HfNi₃ [#59] was studied in DFT-PBEsol, where its computed band gap equals 0.00 eV.

Within vdW-DF-C09, Nb2MoAl7Co [Cm] is found to have a computed band gap of 0.00 eV.

Within hybrid DFT (HSE06), Rh₄Pt₆Ni₂CuAu₃ [#1] is found to have a computed band gap of 0.00 eV.

Within DFT (r2SCAN), NbPt₂Al [#225] (at the lattice parameters of NbRu₂Al) is found to have a computed band gap of 0.00 eV.

Pb₃HfMn₂O₉ [#164] was studied in hybrid DFT (HSE06), where its computed band gap equals 2.35 eV.

Pb₂CdSnTe₄ [#123] (P4mm chemical order, 57% hetero-pairs) was studied in hybrid DFT (HSE06), where its computed band gap equals 0.00 eV.

C₄Cl₃CoO₄Si [#146] was studied in rev-vdW-DF2, where its computed band gap equals 3.56 eV.

CsHgInCl₆ [#149] was studied in hybrid DFT (HSE06), where its computed band gap equals 4.17 eV.

TiNi [P4/nmm] was studied in DFT (LDA), where its computed band gap equals 0.00 eV. In the lab, TiNi (phase not stated) shows a band gap of 0 eV (metallic, no gap).

Within mBEEF, Ta₂Co₃NiSi₆ [#160] is found to have a computed band gap of 0.00 eV.

Within hybrid DFT (HSE06), YTaO₄ [#36] (under uniaxial strain of +3% in the [001] direction) is found to have a computed band gap of 5.06 eV. As measured, unstrained YTaO4 (phase not stated) has an optical gap of 5.2 eV (luminescence excitation spectrum).

Cu2HgPbSe2Te2 [C2] (-1% uniaxial strain along [001]) was studied in DFT-PBEsol, where its computed band gap equals 0.00 eV.

Within DFT (r2SCAN), YScNb₃C₄ [#8] is found to have a computed band gap of 0.00 eV.

ordered Cd₀.₇₅Hg₀.₂₅S [#160] was studied in hybrid DFT (HSE06), where its computed band gap equals 1.49 eV.

Within DFT (LDA), SnAu₂H₈ [#2] (ε = +1.6% along [100], all other strain components zero) is found to have a computed band gap of 0.00 eV.

Within DFT (r2SCAN), TiCrP [P-62m] is found to have a computed band gap of 0.00 eV.